compound	symmetry	theory	formation energy [eV/atom]
tetragonal Hf6MoPt	I4/mmm	r2SCAN meta-GGA	-0.27
orthorhombic Mn5Ru3	Pmmm	r2SCAN meta-GGA	-0.12
CuNiGeS4	Imma	r2SCAN meta-GGA	-0.41
CaMnCoSi2	I-4m2	r2SCAN meta-GGA	-0.48
monoclinic C6H6N2S	P2_1/c	r²SCAN+rVV10	-0.02
monoclinic Zr2Co2Si	C2/c	r2SCAN meta-GGA	-0.51
monoclinic Pa4TcTe2Se	P2/m	r²SCAN+rVV10	-0.78
monoclinic FrY(CO3)2	C2/c	r2SCAN meta-GGA	-2.27
tetragonal BiSn4Te5	I4/m	r²SCAN+rVV10	-0.22
rhombohedral Sr8As3PBr4	R-3m	r²SCAN+rVV10	-1.84
tetragonal Mn2CoAl3	P4/mmm	r2SCAN meta-GGA	-0.38
tetragonal MgHfGa2	P4/mmm	r2SCAN meta-GGA	-0.36
monoclinic Rb2PmPuTe4	P2/m	r²SCAN+rVV10	-1.56
LaRhGeF	P4/nmm	r2SCAN meta-GGA	-2.13
V5B2S	I4/mcm	r2SCAN meta-GGA	-0.85
triclinic CsRb6Au2O	P1	r2SCAN meta-GGA	-0.44
orthorhombic Ba5Sb2AsO	Cmc2_1	r²SCAN+rVV10	-1.62
triclinic KNa5Be8O11	P-1	r2SCAN meta-GGA	-2.44
Ba2ScPaS6	P21/c	r²SCAN+rVV10	-2.27
Hf2NiZn	P4/mmm	r2SCAN meta-GGA	-0.28
monoclinic SrP7	P2_1/c	r2SCAN meta-GGA	-0.42
tetragonal NaTlCd2O4	I4/mmm	r2SCAN meta-GGA	-1.22
tetragonal CaTiSb	P4/nmm	r2SCAN meta-GGA	-0.81
Sr4Nb2O9	Immm	r2SCAN meta-GGA	-3.12